First-principles data

lithium aluminum ditelluride (Amm2) | LDA | average Fermi velocity: 6.496 10⁵ m/s